Rh2Pt7 (P-31m) by v2-sregTM -> density of states within about 0.2 eV of the Fermi level 1.881 states/eV per atom